Calculated properties

ZrRhAs (space group F-43m, cubic), H interstitial by the study of a defect (r2SCAN+rVV10, against HSE06's band edges) => E_f(defect) at EF = (EV + EC)/2 for the most favorable chemical potentials 1.90 eV, E_f(H_i⁺, EF = E_VBM) 1.06 eV
Li2MgS2 (space group P-3m1), P on S's site by the study of a defect (r2SCAN+rVV10, against HSE06's band edges) => E_f(defect) at EF = (EV + EC)/2 for the most favorable chemical potentials 0.76 eV
MgAl2Se4 (space group I-4, tetragonal), Mg-on-Al antisite defect by the study of a defect (r2SCAN+rVV10, against HSE06's band edges, with one trapped carrier's self-interaction removed) => E_f(defect) at EF = (EV + EC)/2 for the most favorable chemical potentials 0.35 eV
Bi2ScO4Br (space group P4/mmm, tetragonal), Pb dopant on a Bi site by the study of a defect (r2SCAN, against HSE06's band edges, with one trapped carrier's self-interaction removed) => E_f(defect) at EF = (EV + EC)/2 for the most favorable chemical potentials 0.72 eV
CuNbCl6 (space group Cm), interstitial H by the study of a defect (r2SCAN+rVV10, against HSE06's band edges, with one trapped carrier's self-interaction removed) => E_f(defect) at EF = (EV + EC)/2 for the most favorable chemical potentials 0.50 eV
beta-AlH3, Mg dopant on an Al site by the study of a defect (r2SCAN, against HSE06's band edges) => E_f(defect) at EF = (EV + EC)/2 for the most favorable chemical potentials 1.07 eV
Ca2BiI (space group P63/mmc, hexagonal), H interstitial by the study of a defect (r2SCAN+rVV10, against HSE06's band edges) => E_f(defect) at EF = (EV + EC)/2 for the most favorable chemical potentials 0.80 eV, E_f(H_i⁺, EF = E_VBM) 1.00 eV
Cs2KRhF6 (space group Fm-3m, cubic), H interstitial by the study of a defect (r2SCAN+rVV10, against HSE06's band edges) => E_f(defect) at EF = (EV + EC)/2 for the most favorable chemical potentials 2.44 eV, E_f(H_i⁺, EF = E_VBM) -0.01 eV
Pb4PtZr3O12 (space group R3c), K on Pb's site by the study of a defect (r2SCAN, against HSE06's band edges, with one trapped carrier's self-interaction removed) => E_f(defect) at EF = (EV + EC)/2 for the most favorable chemical potentials -0.69 eV, defect emission peak energy 2.33 eV, defect capture barrier Eb (classical) 2.38 eV
Zn2Ga2S5 (space group C2, monoclinic), P dopant on a S site by the study of a defect (r2SCAN+rVV10, against HSE06's band edges) => E_f(defect) at EF = (EV + EC)/2 for the most favorable chemical potentials 0.52 eV
K3Br2Cl (space group I4/mmm, tetragonal), H interstitial by the study of a defect (r2SCAN, against HSE06's band edges) => E_f(defect) at EF = (EV + EC)/2 for the most favorable chemical potentials 2.31 eV
ilmenite-type TiSnO3, Al dopant on a Ti site by the study of a defect (r2SCAN+rVV10, against HSE06's band edges) => E_f(defect) at EF = (EV + EC)/2 for the most favorable chemical potentials 0.01 eV
AlSbO4 (space group P-421m, tetragonal), Be dopant on an Al site by the study of a defect (r2SCAN, against HSE06's band edges, with one trapped carrier's self-interaction removed) => E_f(defect) at EF = (EV + EC)/2 for the most favorable chemical potentials 2.02 eV
K3GaO3 (space group C2/m, monoclinic), H interstitial by the study of a defect (r2SCAN, against HSE06's band edges) => E_f(defect) at EF = (EV + EC)/2 for the most favorable chemical potentials 0.49 eV
SrZn2P2 (space group P-3m1, trigonal), H interstitial by the study of a defect (r2SCAN, against HSE06's band edges) => E_f(defect) at EF = (EV + EC)/2 for the most favorable chemical potentials 1.65 eV
SrSnS3 (space group Pnma, orthorhombic), H interstitial by the study of a defect (r2SCAN, against HSE06's band edges, with one trapped carrier's self-interaction removed) => E_f(defect) at EF = (EV + EC)/2 for the most favorable chemical potentials 0.76 eV